{"compound": "CuAlOSe", "space_group": "P4/nmm", "method": "r2SCAN + SOC", "remark": "The undoped crystal's own electrons and holes change the coefficient by 10 μV/K or more up to 10²¹ per cm³ at 300 K, up to 10²¹ at 600 K and up to 10²¹ at 900 K, and the second set's often at heavier doping and lower temperature too. Those values hang on the overlap, and on giving electrons and holes the same relaxation time. r2SCAN can close a real gap. HSE06 gives these bands no gap", "Seebeck coefficient along a at zero doping and T = 300 K [uV/K]": 40, "Seebeck coefficient along a at zero doping and T = 600 K [uV/K]": 50, "Seebeck coefficient along a at zero doping and T = 900 K [uV/K]": 49, "intrinsic c-axis thermopower at 300 K [uV/K]": 25, "intrinsic c-axis thermopower at 600 K [uV/K]": 38, "intrinsic c-axis thermopower at 900 K [uV/K]": 37}
{"compound": "Fe2O3", "space_group": "Pna21", "method": "r2SCAN+U", "rms atomic displacement of iron per Cartesian direction at 298 K [angstrom]": 0.069, "rms atomic displacement of oxygen per Cartesian direction at 298 K [angstrom]": 0.079}
{"compound": "Ni7Ge", "space_group": "Fm-3m", "method": "DFT-PBEsol", "electrical resistivity at 300 K [μΩ cm]": 9.3}
{"compound": "Li2C6H4O8S2·2H2O", "space_group": "P-1", "method": "r2SCAN+rVV10", "calculated minimum direct energy gap [eV]": 3.37}